First-principles data

With r2SCAN-L, we obtain for a neutral Nb vacancy (site 3 of 3) in HfNb6AlC4 [P-6m2] (48-atom cell, from the pure elements) (remark: doubtful: it includes the strain energy of another functional's geometry) a formation energy of 4.92 eV.
Calculations on NaBH3 [P-1, #2] with HLE16 yield a calculated maximum gap around the Fermi energy of 6.254 eV and a calculated gap between the highest occupied and lowest unoccupied levels of 6.254 eV.
Calculations on the Mg6In2N(111) surface [Fm-3m, #225] (film thickness 20.4 Å) with r²SCAN yield a work function φ of 3.94 eV.
With LDA, we obtain for the As_Se defect (site 2 of 2) in ordered In0.5Al0.5Se [Cc, #9] (1-in-16 replacement) (remark: doubtful: it includes the strain energy of another functional's geometry) a ΔE_sub of 1.41 eV.
Calculations on Mg4Pd9AuP4 [Cm, #8] (widely separated impurity pair) with HSE06 yield an electronic DOS in a window of about ±0.4 eV centered on the Fermi energy of 0.190 states/eV per atom.
Calculations on the neutral V_O defect (site 8 of 8) in SrUSe2O8 [P-1, #2] (periodic cell with 24 atoms) with HSE06 yield a calculated maximum gap around the Fermi energy of 1.959 eV and a calculated gap between the highest occupied and lowest unoccupied levels of 1.757 eV.
With HISS, we obtain for the (110) surface of Sr2OTe [Cmcm] (12.2 Å film) (remark: doubtful: it includes the strain energy of another functional's geometry) a surface energy γ of 0.66 J m-2.
Calculations on the perovskite YbVO3(001) surface (film thickness 10.3 Å) with HSE06 yield a calculated E_gap of 0.00 eV.
Calculations on the Cl_P defect in CaCu2P2 [I4/mmm, #139] (1-in-18 replacement) with LDA yield an electronic DOS in a window of about ±0.4 eV centered on the Fermi energy of 0.286 states/eV per atom.
With vdW-DF2, we obtain for Ag2Cu3 [P42/m] an electronic DOS in a window of about ±0.4 eV centered on the Fermi energy of 0.271 states/eV per atom.
With r2SCAN+SOC, we obtain for the Ta3Mo(100) surface [Pmma, #51] (film thickness 4.6 Å) a work function φ of 4.63 eV.
Calculations on LiVF4 [Cmmm, #65] with PBEsol yield an a of 6.384 Å, a length of lattice vector b of 6.621 Å, a c-axis lattice parameter of 3.062 Å, a theoretical density of 3.435 g/cm3, a mean nearest-neighbour distance of 1.934 Å and a shortest interatomic distance of 1.881 Å.
Calculations on Sr2Pd6Ga [C2/m, #12] with HSE06 yield an average volume per atom of 19.3 Å3/atom.
With HISS, we obtain for the D022 MoNi3(100) surface (film thickness 3.5 Å) an electronic DOS in a window of about ±0.2 eV centered on the Fermi energy of 0.660 states/eV per atom.
With PBEsol, we obtain for K2CaSn2S4 [C2/m, #12] a bulk modulus B of 20 GPa.
With HSE06, we obtain for ordered Cd0.75Hg0.25Se0.25Te0.75 [Cm, #8] a calculated minimum direct band gap of 0.794 eV.